Computed values

r²SCAN predicts that As₂Ga₅N₃ [R3m, #160] (in the unit cell of Ga₅N₃P₂) has a lowest optical phonon at the zone centre (negative if imaginary) of 43.69 cm⁻¹. PBEsol predicts that AlAuLa [P6̄2m, #189] has a bulk modulus of 82 GPa. AM05 gives rock-salt ZrN [Fm-3m] (-1.6% biaxial strain in the (111) plane) a lowest optical phonon at the zone centre (negative if imaginary) of 512.5 cm⁻¹. optB88-vdW predicts that BrI₂La [Cmcm, #63] ((010) plane strained biaxially by +1.5%) has an energy relative to the unstrained cell of 3.446 meV/atom and a mean in-plane stress, positive in tension of 0.951 GPa. PBEsol gives Ra2LaSbO6 [R-3] (+0.75% uniaxial strain along [11-20]) (remark: without LO-TO splitting) a highest zone-center phonon frequency of 699 cm-1. HSE06 predicts that MgN₂Zr [Pnma, #62] has a theoretical smallest direct gap of 2.493 eV. LDA gives Ag₃Te₂ [P3̄m1, #164] a lowest optical phonon at the zone centre (negative if imaginary) of 75.41 cm⁻¹. rMS-RPBEl predicts that CSi₇ [P4̄m2, #115] (under 5 GPa) has a volume of 16.9 Å³/atom.